Ge1 Ni1 Zr4 (312) surface in I422, no spin by PBEsol → specific surface energy 1.9 J m-2
BaCdO2 in P3121 by r2SCAN → formation energy from the elements -2.0 eV atom⁻¹
Ag3VO4 in C2/c, interstitial Li by r2SCAN (remark: may include the filling of a band) → binding energy E_b of one inserted Li atom 1.58 eV, voltage for inserting one lithium atom 1.58 V
KZn4P3 in R-3m by HSE06 → calculated smallest direct gap 1.42 eV